- non-crystalline As2Se3, reaction As-As + HCl → As-Cl + H-As of one molecule with one As-As bond, d(As–As) = 2.55 Å, site selected for a low-lying TS, attacked As (2 Se + 1 As), leaving As (1 Se + 2 As, at 85° and 101° to the bond): rev-vdW-DF2 on r2SCAN+rVV10 geometries (remark: the same calculation in r2SCAN+rVV10 missed its lab check on reaction energies; a learned potential made the glass) reaction energy (from the free gas and the empty glass, negative if favourable) 0.03 eV
- unpassivated germanium (100) in the p(2×2) tilted-dimer structure, Cl atom (bonded to Si, and to Ge of the surface) of intact adsorbed Si2Cl6, coverage = 0.78/nm2: r2SCAN ΔSCF on r2SCAN+rVV10 geometries (remark: its lab check passed, but had no case like this; at best metastable, as a reacted form is lower) core-level Cl 2p3/2 binding energy (from the vacuum level of the adsorbate-free surface, calibrated to one measured line) 204.44 eV
- Si0.5Ge0.5(100)-(2×1):F (one F per dimer atom), etch step F2(g) → F (on a further Ge and a further Si) + F (on the site's neighbour Si), with the surface's Ge-Si parted (the first reaction of F2 near the Ge-Si back bond of (*Ge)(*Si)(*SiF)GeF), at a site with one Ge that starts bonded to F at 1.75, Si at 2.40, Si at 2.47 and Ge at 2.44 Å, 1.22 nm² cell: r2SCAN+rVV10 (remark: one random arrangement of the alloy; the saddle may be that of another motion) zero-point correction to the activation barrier (from the adsorbed state) -0.01 eV, zero-point correction to the transition-state energy (relative to the separated reactants) 0.01 eV
- a-Si2N2O slab carrying 1.7 NH2, 3.4 OH and 3.4 NH per nm² of surface, etch step (*O)SiF3 + HF(g) → *OH + SiF4(g) (HF breaking the last Si-O back bond, with a neighbouring group of the surface as the proton's relay; once the site has reacted with 2 HF; the site also has a dative bond to *NH2), Si centre, initial d(Si–F) = 1.64, 1.64, 1.67 Å, d(Si–N) = 1.74 Å, d(Si–O) = 1.77 Å, breaking the bond initially 1.77 Å long, 1.18 nm² cell: HSE06-D3(BJ)//r2SCAN+rVV10 (remark: not checked against measurements; a better way to the gas may need less; its edge-sharing tetrahedra may be unusually reactive; one patch of a glass that a learned potential made; one site of one small amorphous model; other bonds change too; the reference surface relaxed to a lower form; the surface is metastable, as it has a lower form) desorption energy of the gaseous product 0.28 eV
- hydroxylated m-ZrO2 ((-111)) with surface densities of 2.3 terminal OH, 2.3 bridging OH and 2.3 H2O per nm², reaction O-H* + Ti(NMe2)4 → O-Ti(NMe2)3* + HNMe2 (first ligand exchange), in-plane supercell area 1.33 nm²: transition-state theory on HSE06-D3(BJ)//r2SCAN+rVV10 (remark: r2SCAN+rVV10 missed its lab check on barriers; a barrierless path may exist; a lower path may exist) log10 of the rate constant of crossing the barrier in s⁻¹ (from the adsorbed state, 100 °C) 10.7, log10 of the rate constant of crossing the barrier in s⁻¹ (from the adsorbed state, 200 °C) 11.0, log10 of the rate constant of crossing the barrier in s⁻¹ (from the adsorbed state, 300 °C) 11.3, log10 of the rate constant of crossing the barrier in s⁻¹ (from the adsorbed state, 400 °C) 11.5
- gas-phase oxidative addition Ru(CH3)Cp(CO) + CH3CH2I → Ru(C2H5)(CH3)CpI(CO): transition-state theory with Eckart tunneling on ωB97M-V//ωB97X-D3(BJ) (remark: this method missed its lab check on rates; may be far slower at low pressure; backside and radical paths weren't searched) log10 of the reaction probability per collision (100 °C, high-pressure limit) -13.4, log10 of the reaction probability per collision (200 °C, high-pressure limit) -12.0, log10 of the reaction probability per collision (300 °C, high-pressure limit) -11.0, log10 of the reaction probability per collision (400 °C, high-pressure limit) -10.3
- non-defective Ga–O bond near the interface of amorphous SiO2 on the β-Ga2O3(-201) surface, 0.0 Å into the β-Ga2O3 from interface 1, total charge 0, reaction: Ga-O + HF → Ga-F + H-O: RPBE (remark: one path at one site in one model; a route with other bond changes is lower; may include a change elsewhere in the stack; not checked against measurements) forward barrier 0.89 eV, reverse barrier 0.46 eV
- hafnon (hafnium silicate), Sb on the Hf site (SbHf), overall spin moment 0 μB when the defect charge is -3, 1 μB when it is -4: HSE06 (remark: one charge is never the lowest (negative U); such energies were too low in their lab check) vertical photoionization energy (electron release from charge -4) 2.00 eV, vertical emission energy if radiative (hole capture at charge -4) 5.24 eV
- gas-phase dissociative electron attachment e⁻ + BCl2(Me-amd) → BCl(Me-amd) + Cl⁻, Me-amd: N,N'-dimethylacetamidinato: CCSD(T)//ωB97X-D3(BJ) (remark: not checked against measurements) thermochemical threshold energy at 0 K 0.93 eV
- Al2O3/Al0.25Ga0.75N(0001) stack, Al atom (bonded to 4 O at 1.77 to 1.88 Å; 2.0 Å from the defect's centre; 2.8 Å into the amorphous Al2O3 from the interface at the Ga face (0001) of Al0.25Ga0.75N) at an O vacancy (charge +1; spin moment 1 μB; 3.0 Å into the amorphous Al2O3 from the interface at the Ga face (0001) of Al0.25Ga0.75N) in a stack: HSE06 ΔSCF (remark: atoms' shifts narrowly missed their lab check; one small model of the interface; the glass has partly ordered; the mean of any spin-split line; the frozen core made Al's shifts 12% off in test molecules) core-level Al 2p binding-energy shift (relative to the same atom without the defect) 0.13 eV
- cubic scandium oxide, In diffusing interstitially, path: the lowest for long-range travel, charge +1: r2SCAN (remark: a rival form or path lies close; not checked against measurements) lowest principal value of the saddle's elastic dipole less the ground state's orientation average (positive if it expands the crystal) 7.2 eV, middle principal value of the saddle's elastic dipole less the ground state's orientation average (positive if it expands the crystal) 10.2 eV, highest principal value of the saddle's elastic dipole less the ground state's orientation average (positive if it expands the crystal) 14.3 eV
- orthorhombic HfSi2 (hafnium disilicide) in Cmcm, isolated [001] nanowire with a diameter of 0.82 nm, made, 12 atoms per unit cell, composition Hf4Si8: r2SCAN (remark: magnetic here, unlike the bulk, perhaps spuriously; functionals differ widely on its moments; another spin state competes) largest atomic magnetic moment 0.37 μB, lowest atomic magnetic moment (negative if opposed to the largest) -0.06 μB, net sum of the atomic magnetic moments (per 12-atom cell) 0.23 μB
- bare wurtzite ZnO(10-10), Cl atom (in Cl3Si; bonded to Si; Cl-Si 2.02 Å; one of 2 alike) of the adsorbed product of the step Si2Cl6 → SiCl3* + SiCl3* (SiCl3 = trichlorosilyl), coverage 0.75 per nm²: r2SCAN on r2SCAN+rVV10 geometries (remark: the product may have lower forms) Bader charge of Cl (ground state) -0.73 e, Bader charge of Cl (with the core hole, counting its charge) 0.02 e, adsorbate's gain of Bader electrons with the core hole (which overstates the charge transfer) 0.16, range of the initial-state Cl 2p3/2 shifts over the like atoms (highest less lowest) 0.06 eV
- m-hafnium oxide, Nb–Sr complex (NbHf–SrHf), charge -2, spin 1/2, about C1 symmetry, nucleus: Hf with 7 O at 2.05 to 2.24 Å, 3.39 Å from the atom with the most spin: r2SCAN on HSE06 geometries (remark: hardly checked against measurements for such a metal; the isotropic part lacks core polarization) isotropic ¹⁷⁷Hf hyperfine coupling a 15.7 MHz, axial ¹⁷⁷Hf hyperfine coupling b (A∥ = a + 2b) 0.24 MHz
- alpha-alumina in R-3c, oxygen divacancy (VO–VO), overall spin moment 0 μB when the defect charge is +2, 1 μB when it is +1: r2SCAN (remark: this method missed its lab check) transition level above valence band (+2/+1) 2.90 eV, transition level below conduction band (+2/+1) 4.26 eV
- amorphous GeS2, one CO2 molecule, at one cell's bottleneck, in a ring of 10 Ge and 10 S atoms, centred 2.76 Å from the nearest atom of the undisturbed glass, closest contact O to S 2.96 Å: r2SCAN+rVV10 (remark: not checked against measurements; a learned potential made the glass) barrier to permeation (highest point of the easiest path through the glass, relative to the free gas) -0.09 eV, barrier to diffusion (highest point of the easiest path through the glass, relative to the lowest site) 0.31 eV, zero-point correction to the barrier to permeation 0.02 eV
- amorphous In-Zn oxide (In:Zn = 1:2), Zn atom (bonded to 4 O; 3.77 Å from the defect) at interstitial H (charge -1; as H on metal; nearest metals Zn at 1.6 Å, In at 2.2 Å, Zn at 2.4 Å, In at 3.1 Å and Zn at 3.1 Å): r2SCAN (remark: such values missed their lab check; a learned potential made the glass; usually not the lowest form at this charge; the sign means little, as η is near 1) quadrupole coupling C_Q of ⁶⁷Zn 9.0 MHz, field-gradient asymmetry η 0.97
- freestanding Hf0.5Zr0.5O2 membrane with (100) faces and 6 cation layers, derived from the antipolar orthorhombic Pbca polymorph, Miller indices referred to a 10.0 × 5.2 × 5.1 Å cell, alternating Hf and Zr planes, 2 NH3 adsorbed per 27 Å² cell on each surface: HSE06 on r2SCAN+rVV10 geometries (remark: not checked against measurements; sensitive to the arrangement of H; the k-mesh can miss a band edge) electron affinity (from the bulk band edge, mean of both faces) -0.32 eV
- silanol-terminated SiO2(101) in the α-cristobalite structure, α_OH = 4.9 OH/nm² (single silanols only), reaction O-SbCl2* + Sb(SiMe3)3 → O-SbCl(Sb(SiMe3)2)* + SiMe3Cl (ligand swap with a co-reactant; following O-H* + SbCl3 → O-SbCl2* + HCl; the grafted Sb is bonded to one O of the surface), in-plane supercell area 1.63 nm²: transition-state theory on r2SCAN+rVV10 (remark: not checked against measurements) log10 of the rate constant of crossing the barrier in s⁻¹ (from the adsorbed state, 100 °C) 0.2, log10 of the rate constant of crossing the barrier in s⁻¹ (from the adsorbed state, 200 °C) 2.8, log10 of the rate constant of crossing the barrier in s⁻¹ (from the adsorbed state, 300 °C) 4.5, log10 of the rate constant of crossing the barrier in s⁻¹ (from the adsorbed state, 400 °C) 5.7
- interfacial Mg at coincident Ru(0001)/TaN(0001) (WC type, Ta-terminated), interfacial solute density of one atom per 1.01 nm², 16:13 surface cells in coincidence at 13.9°, TaN side strained by 2.2% and 2.2%: RPBE (remark: the same calculation in r2SCAN missed its lab check; an idealized interface, with no sites tried inside the TaN; the conductor would break within itself first) Rice-Wang change in the work of separation per solute atom (negative if embrittling) (solute on the TaN fracture surface) -1.11 eV
- HCOOH* decomposition to HCOO* and H* on the (211) face of iridium carrying 1.6 acetylacetonate groups per square nanometer, 1.82 nm² cell, acac: acetylacetonate: r2SCAN+rVV10//rev-vdW-DF2 (remark: the same calculation in rev-vdW-DF2 missed its lab check on clean surfaces' barriers; the layer has a lower arrangement that the search missed; counts from the reactant's rearranged layer; the top may be too high, as its layer is in a higher form than the reactant's; the search may have missed a lower arrangement of the layer; the clean surface's cell may differ in width) energy of the transition state less that on the clean surface, both relative to the gas 0.20 eV
- hexagonal Ru (ruthenium) in P63/mmc, randomly distributed Mg_Ru substitutional defects, defect-to-lattice-site ratio 6.2:100: PBEsol typical distance from Mg to the nearest Mg 3.56 Å, typical distance from Mg to the nearest Ru 2.66 Å, typical distance from Ru to the nearest Ru 2.59 Å
- beta-silicon nitride in P63/m, Pt at an interstitial site (Pt(i)), defect charge q = 0, n_def = 1 × 10^20 cm^-3, T = 300 K, RTA solution: HSE06 (partly with r2SCAN force constants) + T-matrix and Boltzmann transport (remark: the same calculation in r2SCAN missed its lab check; may not be converged in the phonon mesh; the change in the bonds probably reaches beyond the atoms calculated; this method makes the pure crystal's conductivity far too high) phonon frequency (below which 50% of the heat is carried) 5.5 THz, phonon mean free path (below which 50% of the heat is carried) 120 nm
- the reaction Ru(chd)(CO)3* → Ru(CO)3* + chd* on Al-terminated RuAl(100) precovered with 22.3 Ru per nm², 1.61 nm² cell, chd: 1,3-cyclohexadiene: r2SCAN+rVV10//rev-vdW-DF2 (remark: the same calculation in rev-vdW-DF2 missed its lab check on clean surfaces' barriers; the barrier may be too high, as the path starts above the reactants' lowest state; may include the slab's own magnetism; the program warned about an electronic state; the search may have missed a lower arrangement of the layer; the clean surface's value is doubtful; it binds differently on the clean surface) energy of the transition state less that on the clean surface, both relative to the gas -4.69 eV
- AlH2(EtCp) adsorbed on Al-terminated Ni2Al3(10-11): rev-vdW-DF2 (remark: this method missed its lab check on binding energies; an adsorbate's ring lies on the surface, and has nearly left its metal) harmonic free energy of adsorption at 10 Pa (200 °C) -0.89 eV, harmonic free energy of adsorption at 10 Pa (300 °C) -0.55 eV, harmonic free energy of adsorption at 10 Pa (400 °C) -0.21 eV
- amorphous In-Ga mixed oxide with a molar In-to-Ga ratio of 3:1, In atom (with a share of the trapped electrons; neighbours O at 2.13, 2.18, 2.21 and 2.23 Å; nearest metal In at 2.81 Å; 3.61 Å from the defect) at an O vacancy holding one H (charge -1; as H on metal; the missing O was bonded to 4 In; nearest metals In at 2.0 Å, In at 2.3 Å, In at 2.3 Å, In at 2.3 Å and In at 3.6 Å): r2SCAN (remark: a learned potential made the glass; it may ionize in a larger cell; metals trap two of the electrons, and in HSE06 such forms are almost never as stable as charge +1) gain of s electrons in the atom's sphere (relative to the same atom without the defect) 0.10
- SiHI2_ad → SiI2_ad + H_ad on the (010) facet of ScSi terminated by both Sc and Si (axis lengths c < a < b): RPBE//rev-vdW-DF2 (remark: only an estimate, as no saddle converged; a reactant or product has no intact minimum; further bonds break past the saddle) activation barrier from the adsorbed reactant 0.40 eV
- the reaction Mo(PhEt)2* → Mo(cyclo[C(CHCH3)CHCHCHCHCH])(PhEt)* + H* on Mo(110) precovered with 4.6 H per nm², 1.75 nm² cell, PhEt: ethylbenzene: harmonic transition-state theory on rev-vdW-DF2 (remark: this method missed its lab check on clean surfaces' barriers; may be too fast, as any rise to the separated fragments isn't counted) log10 of the forward rate constant in s⁻¹ (200 °C) 10.3, log10 of the forward rate constant in s⁻¹ (300 °C) 10.9, log10 of the forward rate constant in s⁻¹ (400 °C) 11.3
- Mn at the coincidence boundary between Rh (111) and hexagonal wurtzite AlN (000-1) terminated by N, interfacial solute density of one atom per 0.75 nm², 4:3 surface cells in coincidence at 30°, AlN side strained by -0.1% and -0.1%: r2SCAN (remark: this method missed its lab check; an idealized interface, with no sites tried inside the AlN; includes a transfer of charge that parted faces wouldn't have) Rice-Wang change in the work of separation per solute atom (negative if embrittling) (solute on the AlN fracture surface) -1.11 eV, change in the work of separation per area (solute on the AlN fracture surface) -0.24 J/m²
- hexagonal Zr (zirconium) in P63/mmc, Ga solute: optB86b-vdW on r2SCAN geometries (remark: the same calculation in r2SCAN missed its lab check on differences between solutes) equilibrium activation energy of diffusion by vacancies, from its most stable site 3.02 eV
- aqueous [Au(C3H2O4)2]⁻ ion, square planar, singlet, ligand bound by 4 carboxyl O; ligand, in any protonation state: malonate: ωB97M-V/SMD//B3LYP-D4 with 12 explicit outer waters total intrinsic atomic orbital charge on the outer waters -0.37 e
- cubic SrTiO3 (Pm-3m) doped with Ce on 6.25% of the Sr sites (1.0×10²¹ cm⁻³), non-SOC calculation, ordered array of neutral impurities, host at its undoped r2SCAN lattice constants: LAK on r2SCAN geometries (remark: not checked against measurements; forms that distort the whole host were lower) mean energy of the minority-spin Ce f level in the conduction band (above the valence band edge) 4.23 eV, bottom of the minority-spin Ce f level in the conduction band (above the valence band edge) 3.99 eV, top of the minority-spin Ce f level in the conduction band (above the valence band edge) 4.56 eV, filling of the minority-spin Ce f level in the conduction band 0.0 %, share on Ce of the minority-spin Ce f level in the conduction band 60 %